Calculated properties

mBEEF run on In3Ga2AlSb6 in P-4m2, Sn substituting for Ga, 1 in 4 finished: calculated gap between filled and empty levels = 0.000 eV
HSE06 run on MgYPd (001) surface in Pnma, 12.8 Å film finished: work function = 3.05 eV
HSE06 run on Pb4Sn3S5Se2 in Cm, In substitutional on Sn (site 1 of 3), 1 in 9 finished: calculated widest gap near the Fermi level = 0.353 eV, calculated gap between filled and empty levels = 0.000 eV
r2SCAN run on ScPtGa (010) surface in Pnma, 6.5 Å film finished: density of states within about 0.2 eV of the Fermi level = 0.585 states/eV per atom
HSE06 run on SnB2TiO6 in R-3, neutral O vacancy, 40-atom cell, from the pure elements (remark: doubtful: it includes the strain energy of another functional's geometry) finished: defect formation energy = 5.68 eV
HSE06 run on Ba2Ni3PdP8 in P-4m2 (remark: doubtful) finished: density of states within about 0.4 eV of the Fermi level = 0.240 states/eV per atom
r2SCAN run on Ca5Bi3O12 in P-62m finished: lattice constant a = 9.694 Å, lattice constant c = 3.401 Å
WC run on rock-salt TiC, Lu substitutional on Ti, 1 in 16 finished: density of states within about 0.4 eV of the Fermi level = 0.169 states/eV per atom
MACE-MPA-0 (machine-learned potential) run on TaNb4Mn5 in P4/mmm, (101) surface, 11.9 Å film finished: surface energy = 2.63 J/m²
r2SCAN run on Sr2ZnGa3Al4 in P-4m2, Hg substitutional on Ga (4-fold site), 1 in 12 finished: substitution energy = 0.30 eV
r²SCAN0 run on Y7FeI12 in R-3 finished: calculated widest gap near the Fermi level = 0.863 eV, calculated gap between filled and empty levels = 0.863 eV, largest spin moment on one atom = 1.982 μB
rev-vdW-DF2 run on Al2SnI2Br4 in P1 finished: energy of formation = -1.03 eV per atom
r²SCAN+SOC run on AuCu2SiS4 in I-42m, neutral Au vacancy, 32-atom cell (remark: doubtful: the average over energy may be far from the value at the Fermi level itself, and can even change the other way) finished: density of states within about 0.4 eV of the Fermi level = 0.571 states/eV per atom
v2-sregTM run on Hf3Ti2Ge3 in P63/mcm finished: density of states within about 0.4 eV of the Fermi level = 0.558 states/eV per atom
LDA run on Sc4RhAu2Ag in R-3m (remark: doubtful: it includes the strain energy of another functional's geometry) finished: energy of formation = -0.75 eV per atom
r²SCAN+rVV10 run on FeOCl-type ZrNCl, nanosheet, 2 layers finished: cleavage energy = 0.23 J/m²